orthorhombic Al<sub>2</sub>STe<sub>2</sub> (space group Imm2, orthorhombic); GGA-PBEsol; conduction-band effective mass 0.38 m0
CrAgTe4 (space group P2/m); PET-OMat-S (machine-learned potential) (remark: not the ground state); VRH shear modulus G 15.46 GPa; Hill-averaged Young's modulus 38.56 GPa; isotropic Poisson ratio (VRH) 0.247; longitudinal wave speed c<sub>L</sub> in a polycrystal 2.657 km s⁻¹; speed of sound (shear waves, polycrystal) 1.540 km s⁻¹; Debye characteristic temperature from elastic data 166.7 K